When magnesium at the silicon position next to a silicon-on-nitrogen antisite defect in beta-Si₃N₄ in #176 (charge 0, spin 1/2, on the N site with 3 Si at a mean 1.73 Å, about Cs symmetry, nucleus: Mg with 3 N at 2.12 to 2.18 Å and 1 Si at 2.45 Å, part of the defect, 2.53 Å from the atom with the most spin) is calculated with DD-PBE0 on HSE06 geometries, the ²⁵Mg NQCC is -17.1 MHz and the local spin population from Voronoi analysis is 0.133 electrons.
When lithium at the magnesium position next to nitrogen at the oxygen position in rock-salt MgO (charge -1, spin 1/2, about C4v symmetry, nucleus: Mg with 5 O at 2.06 to 2.11 Å and 1 N at 2.14 Å, 2.14 Å from the atom with the most spin) is calculated with DD-PBE0 on HSE06 geometries, the ²⁵Mg NQCC is 2.60 MHz and the local spin population from Voronoi analysis is 0.050 electrons.
We ran r2SCAN on HSE06 geometries on magnesium at the gallium position next to interstitial fluorine in wurtzite GaN in #186 (charge -1, spin 1/2, about Cs symmetry, nucleus: Mg with 1 F at 1.85 Å and 3 N at 2.00 to 2.04 Å, part of the defect, 2.88 Å from the atom with the most spin) and found that its ²⁵Mg NQCC is 23.3 MHz and its local spin population from Voronoi analysis is 0.002 electrons.
When silver at the zinc position next to magnesium at the zinc position in wurtzite ZnO (charge 0, spin 1/2, about C1 symmetry, nucleus: Mg with 4 O at 1.92 to 1.96 Å, part of the defect, 3.37 Å from the atom with the most spin) is calculated with PBEsol on HSE06 geometries, the ²⁵Mg NQCC is -2.69 MHz and the local spin population from Voronoi analysis is 0.000 electrons.
When magnesium at the silicon position next to scandium at the silicon position in 4H-SiC (4H polytype, charge +1, spin 2, on the hexagonal site of Si and the quasi-cubic site of Si, about Cs symmetry, nucleus: Mg with 4 C at 2.09 to 2.15 Å, part of the defect, 5.08 Å from the atom with the most spin) is calculated with r2SCAN on HSE06 geometries (remark: the ground state is unsure), the ²⁵Mg NQCC is -0.91 MHz and the local spin population from Voronoi analysis is 0.147 electrons.
We ran DD-PBE0 on HSE06 geometries on carbon at the nitrogen position next to magnesium at the aluminum position in wurtzite AlN in #186 (charge +1, spin 1/2, about C1 symmetry, nucleus: Mg with 3 N at 1.99 to 2.05 Å and 1 C at 2.37 Å, part of the defect, 2.37 Å from the atom with the most spin) (remark: this charge is never the stable one) and found that its ²⁵Mg NQCC is 16.0 MHz and its local spin population from Voronoi analysis is 0.042 electrons.